PET-OMat-S (machine-learned potential) predicts that Au₅Ag₆Zn in Immm, no. 71 has a lowest zone-center optical phonon frequency (negative if imaginary) of 43.43 cm-1.
PET-MAD-S 1.6 (machine-learned potential) predicts that V4MoIr5 in P4/mmm has a lowest zone-center optical phonon frequency (negative if imaginary) of 49.65 cm-1.
GGA-PBEsol predicts that CaMg2Cu4 in I4/mmm has a lowest zone-center optical phonon frequency (negative if imaginary) of -39.46 cm-1.
LDA gives ZrTiSe₂Te₂ in P2/m, no. 10 a lowest zone-center optical phonon frequency (negative if imaginary) of 25.31 cm-1.